| crystal | symmetry | system | theory | surface energy [J/m2] |
|---|---|---|---|---|
| Ag2CO3 | P21/m | (11-1) surface, ending in AgO over C | DFT (r2SCAN) | 0.37 |